Calculated properties

With r²SCAN+rVV10, we obtain for NiAgSn2 (space group P-3m1) (remark: with most of the surface rearranged) an elongation of the Wulff shape of 1, a flatness of the Wulff polyhedron of 1.038, a surface area fraction of the dominant form on the equilibrium crystal shape of 57 %, an average surface energy γ_avg of the Wulff particle of 1.08 J m⁻², a formation energy at a particle size of 5 nm of 0.078 eV per atom and an equilibrium crystal shape (ECS) sphericity Ψ of 0.95. With r²SCAN, we obtain for the (10-2) face of Fe₆GaAl₅ (space group C2/m) a work function Φ of 4.57 eV. Calculations on Hg3Zn2Se4S (space group Imm2) with r²SCAN+rVV10 yield an enthalpy of formation of -0.45 eV per atom. With r²SCAN, we obtain for the (001) face of N-Nb₂O₅ a surface energy per unit area of 0.59 J m⁻². With band alignment in G0W0 (on r²SCAN's bands), we obtain for the (01-12) surface of LiAsF6 (space group R-3) a G₀W₀ ionisation potential (IP) of 13.99 eV and an E_vac − E_CBM (G0W0, most stable face) of 2.53 eV. With the study of doping limits (r²SCAN, against HSE06's band edges), we obtain for BeCdSi₂As₄ (space group I-4) an n-type pinning energy below the CBM of 0.52 eV and a p-type Fermi-level pinning energy above the valence-band maximum of 0.10 eV. Calculations on Pb2IBrF2 (space group P4/nmm) with G0W0 with spin-orbit coupling yield a computed band gap of 3.20 eV. With r²SCAN, we obtain for a dilute Y solute in Ta₅Mo₄Fe (space group P4/mmm) an enthalpy of solution of Y substituting for Ta of 1.72 eV, a Ta-site substitutional solution enthalpy of Y at solute saturation of 1.72 eV and a volume change per Y atom substituting for Ta of 6.7 Å3. With r²SCAN, we obtain for Pd₂SnBi (space group Pmmn) a B0 of 107 GPa. Calculations on KTaB2O6 (space group Pmn21) with derived from HSE06+D3, and from the study of self-trapping (r²SCAN, with the carrier's self-interaction removed), with any spin-orbit correction yield a computed conduction band minimum relative to the small hole polaron level, with any spin-orbit correction to Eg of 2.49 eV. Calculations on Hf₅ZrC₄ (space group C2/m) with r²SCAN yield a B0 of 178 GPa. Calculations on the (010) face of Sc₃Zr₂N₅ (space group Immm) with r²SCAN yield a surface energy per unit area of 1.50 J m⁻². Calculations on Pt₁₁HfS₂₄ (space group R-3) with rev-vdW-DF2 yield a V/N of 19.0 A^3/atom. With HSE, we obtain for Ba₃SrMo₄O₁₆ (space group P1) an enthalpy of formation of -2.57 eV per atom. With r²SCAN, we obtain for ThCoSi3 (space group I4mm) a shear modulus of 79 GPa and an elastic modulus (E) of 199 GPa. With r²SCAN, we obtain for the (30-31) face of YRu₃Si₂ (space group P6/mmm) a work function Φ of 4.28 eV. Calculations on the (101) face of Ag₂HgSnTe₂Se₂ (space group P1) with r²SCAN+rVV10 yield a surface energy per unit area of 0.39 J m⁻². Calculations on MoSb₂ (space group C2/m) with r²SCAN yield a net spin moment of 0.00 μ_B/atom. Calculations on Ta3MnFe8 (space group R3m) with r²SCAN yield a B0 of 188 GPa. Calculations on Ho6WO12 (space group R-3) with r²SCAN yield a static relative permittivity εr screening a point charge of 21.5. With r²SCAN, we obtain for Rb3YV2O8 (space group P-3m1) a shear modulus of 26 GPa and an elastic modulus (E) of 66 GPa. Calculations on Sb₃Te₄ (space group R-3m) (no spin) with r²SCAN+rVV10 yield a density of 6.50 g/cm^3, an E_coh per atom of 2.69 eV per atom and a DOS at the Fermi level of 0.508 per eV per atom. With DD-r²SCANH, we obtain for Ca2Ti3O8 (space group C2/m) an Eg^dir − Eg (DD-r2SCANH) of 0.21 eV. Calculations on Ca₇PbTi₈O₂₄ (space group I-4m2) with HSE yield a net spin moment of 0.00 μ_B/atom.